{"formula": "Li₂MnGeBr₆", "sg": "R3", "xc": "r2SCAN+U+rVV10", "⟨V_Bader⟩(Li) [Å^3]": 3.9, "⟨V_Bader⟩(Mn) [Å^3]": 12.4, "⟨V_Bader⟩(Ge) [Å^3]": 17.6, "⟨V_Bader⟩(Br) [Å^3]": 35.2}
{"formula": "intermetallic Ca₅In₂", "sg": "Ibam", "xc": "r²SCAN", "⟨V_Bader⟩(Ca) [Å^3]": 18.7, "⟨V_Bader⟩(In) [Å^3]": 69.5}